First-principles data

DFT-PBEsol gives the solute Cu on the (0001) surface of hexagonal Ru (No. 194) (Cu adsorbed at a terrace hcp site, unreconstructed stepped (01-19) surface with the A step (close-packed, square microfacet), 10.5 Å mean terrace width, A/B steps alternating, 1 Cu every 8.1 Å along the step direction) a perpendicular distance d_⊥ above the bulk-terminated terrace of 1.88 angstrom and a closest Cu-Ru contact of 2.49 angstrom.